Calculated properties

- gaseous SnH2(NHMe2)⁺, doublet, cation of: (dimethylamine)dihydridotin: ωB97X-D3(BJ) Sn Hirshfeld charge 0.56 e, q_Hirshfeld of each terminal H on the central Sn -0.04 e, Hirshfeld charge on the dimethylamine ligand 0.51 e, integrated spin density on the Sn atom (Hirshfeld partitioning) 0.76, unpaired spin population on each terminal H of the central Sn from Hirshfeld analysis 0.09, Hirshfeld spin population on the dimethylamine ligand 0.07
- gaseous Sn(OH)4⁺, doublet, cation of: tetrahydroxotin: ωB97X-D3(BJ) Sn Hirshfeld charge 1.01 e, minimum Hirshfeld fragment charge q(OH) of one hydroxo ligand -0.08 e, max q_Hirshfeld(OH ligand) 0.08 e, integrated spin density on the Sn atom (Hirshfeld partitioning) 0.00, lowest Hirshfeld spin population among the hydroxide ligands 0.00, highest net Hirshfeld spin carried by any one hydroxo (OH) group 0.51
- gaseous SnH2(PH3), name: dihydrido(phosphine)tin: ωB97X-D3(BJ) Sn Hirshfeld charge 0.03 e, q_Hirshfeld of each terminal H on the central Sn -0.14 e, Hirshfeld partial charge on the phosphine ligand 0.25 e
- gaseous SnMe(NMe2)2⁺, singlet, cation of: bis(dimethylamido)(methyl)tin: ωB97X-D3(BJ) Sn Hirshfeld charge 0.80 e, net Hirshfeld charge on the Me ligand 0.07 e, Hirshfeld charge q(NMe2) of each dimethylamido ligand 0.07 e
- gaseous Sn(NHMe)(NEtMe)⁺, doublet, cation of: (ethylmethylamido)(methylamido)tin: ωB97X-D3(BJ) Sn Hirshfeld charge 0.57 e, Hirshfeld charge on the methylamido ligand -0.03 e, NMeEt ligand charge (Hirshfeld) 0.46 e, integrated spin density on the Sn atom (Hirshfeld partitioning) 0.02, Hirshfeld spin population on the methylamido ligand 0.03, Hirshfeld ρ_spin(NEtMe) 0.95
- gaseous SnCl2I2, name: dichlorodiiodotin: ωB97X-D3(BJ) Sn Hirshfeld charge 0.42 e, Hirshfeld charge on each Cl atom -0.17 e, Hirshfeld charge on each I atom -0.04 e
- gaseous SnMe2(SiH3)⁻, singlet, anion of: dimethyl(silyl)tin: ωB97X-D3(BJ) Sn Hirshfeld charge -0.10 e, Hirshfeld charge q(CH3) of each methyl ligand -0.28 e, silyl group charge (Hirshfeld) -0.33 e
- gaseous Sn(SH)2, name: bis(sulfanyl)tin: ωB97X-D3(BJ) Sn Hirshfeld charge 0.32 e, Hirshfeld partial charge on each hydrosulfide ligand -0.16 e
- gaseous SnF4(NMe3), name: tetrafluoro(trimethylamine)tin: ωB97X-D3(BJ) Sn Hirshfeld charge 0.79 e, algebraically smallest Hirshfeld charge of an individual fluorine atom -0.29 e, most positive stockholder (Hirshfeld) charge of any F atom -0.28 e, Hirshfeld charge on the trimethylamine ligand 0.35 e
- gaseous SnMe(CF3)⁺, doublet, cation of: methyl(trifluoromethyl)tin: ωB97X-D3(BJ) Sn Hirshfeld charge 0.85 e, net Hirshfeld charge on the Me ligand 0.10 e, sum of Hirshfeld atomic charges over the CF3 group 0.05 e, integrated spin density on the Sn atom (Hirshfeld partitioning) 0.57, sum of Hirshfeld atomic spin populations over the methyl ligand 0.17, Hirshfeld spin population on the CF3 ligand 0.26
- gaseous SnMe3(OCH2CF3)⁻, doublet, anion of: trimethyl(2,2,2-trifluoroethoxo)tin: ωB97X-D3(BJ) (remark: the ion is at best metastable) Sn Hirshfeld charge 0.31 e, least positive partial charge on a single methyl ligand from Hirshfeld population analysis -0.28 e, q_max (Hirshfeld, single CH3 ligand) -0.23 e, Hirshfeld charge on the 2,2,2-trifluoroethoxo ligand -0.55 e, integrated spin density on the Sn atom (Hirshfeld partitioning) 0.56, min. Hirshfeld spin on one Me ligand 0.02
- gaseous SnCl2(NMe2)2⁺, doublet, cation of: dichlorobis(dimethylamido)tin: ωB97X-D3(BJ) Sn Hirshfeld charge 0.68 e, Hirshfeld charge on each Cl atom -0.10 e, lowest Hirshfeld charge on a single dimethylamido ligand 0.04 e, highest Hirshfeld charge on an NMe2 ligand 0.48 e, integrated spin density on the Sn atom (Hirshfeld partitioning) 0.03, Hirshfeld atomic spin population of each Cl 0.01
- gaseous Sn(O)Me⁺, singlet, rearranged, cation of: methyloxotin: ωB97X-D3(BJ) Sn Hirshfeld charge 1.03 e, O Hirshfeld charge -0.28 e
- gaseous SnMe3(GeH3)⁻, doublet, anion of: (germyl)trimethyltin: ωB97X-D3(BJ) (remark: the ion is at best metastable) Sn Hirshfeld charge 0.21 e, least positive partial charge on a single methyl ligand from Hirshfeld population analysis -0.28 e, q_max (Hirshfeld, single CH3 ligand) -0.24 e, Hirshfeld charge on the germyl ligand -0.45 e, integrated spin density on the Sn atom (Hirshfeld partitioning) 0.40, min. Hirshfeld spin on one Me ligand 0.01
- gaseous Sn(OMe), name: methoxotin: ωB97X-D3(BJ) Sn Hirshfeld charge 0.27 e, methoxo ligand charge (Hirshfeld) -0.27 e, integrated spin density on the Sn atom (Hirshfeld partitioning) 0.93, Hirshfeld spin population on the methoxo ligand 0.07
- gaseous SnCl3(OPh), name: trichloro(phenoxo)tin: ωB97X-D3(BJ) Sn Hirshfeld charge 0.63 e, Hirshfeld charge on each Cl atom -0.15 e, Hirshfeld charge on the phenoxo ligand -0.20 e